DFT results

## hexagonal Np-Pt compound NpPt3 [No. 194], neutral Pt vacancy (V_Pt) (site 1 of 2), supercell of 32 atoms
PBEsol+SOC results
density of states within about 0.4 eV of the Fermi level: 1.682 states/eV per atom
net spin moment of the cell: 22.19 μB
largest spin moment on one atom: 2.816 μB
largest orbital moment on one atom, in size: 3.527 μB

## monoclinic Fe-Pt-Ni compound Fe3Pt4Ni2(001) [No. 12], film thickness 7.6 Å
r²SCAN results
density of states within about 0.2 eV of the Fermi level: 0.671 states/eV per atom
spin polarisation near the Fermi level: -59.34 %
largest spin moment on one atom: 3.478 μB